epsilon-tantalum nitride (P-62m) was studied in DFT (r2SCAN), where its shear modulus μ equals 199 GPa and its tensile modulus equals 497 GPa. In the lab, it shows a Young's modulus of 575.65 GPa (ε, 293 K).

Within r²SCAN+rVV10, NaBr (100) with a LaOBr (001) overlayer, coincidence cell 2 is found to have a W_sep of 0.161 J m-2, a shortest nearest-neighbor distance across the interface of 3.46 Å and an interfacial dipole of -0.0567 eV.

Within DFT (r2SCAN), CoNi (Pmma) is found to have a net spin moment of 1.31 μB/atom. Experimentally, Co0.5Ni0.5 (alloy, Fm-3m) has a saturation moment per atom of 1.14 μB.

Within r²SCAN+rVV10, Im-3m W(110) on Ima2 Ca2Al2O5(010) is found to have a shortest nearest-neighbor distance across the interface of 1.92 Å and an interfacial dipole of 1.66 eV.

Within r²SCAN with HSE06 band edges, CdTe (110) with an Al overlayer (remark: this method failed a lab check: a barrier's change between two contacts on one III–V crystal; this method failed a lab check: a barrier's change between two nitrides or other such compounds on Si or Ge) is found to have an n-SBH of 0.201 eV and a p-SBH of 1.04 eV. In experiments on Al on CdTe, the Schottky barrier for electrons is 0.76 eV (300 K, n-type; average where reported values spread) and the Schottky barrier for holes is 0.68 eV (interface Fermi level relative to valence band maximum).

Within r²SCAN+rVV10, R-3c InF3(10-14) on R-3 BaSnF6(01-12) is found to have a W_sep of 1.12 J m-2, a shortest nearest-neighbor distance across the interface of 2.13 Å and an interfacial dipole of 1.01 eV.

Within DFT (r2SCAN), a stack with a mixed oxide of aluminum (50%) and europium (50%) between amorphous SiO2 and amorphous HfO2 (remark: a learned potential made the glass) is found to have a ΔVt of -0.202 V, an added thickness of 2.31 Å and a formation energy per cation from the crystalline oxide of 0.016 eV.

Within r²SCAN+rVV10, AlInP2 (001) [zincblende (100)] with a KMgF3 (100) overlayer is found to have a W_sep of 0.706 J m-2, a shortest nearest-neighbor distance across the interface of 2.24 Å and an interfacial dipole of -0.0236 eV.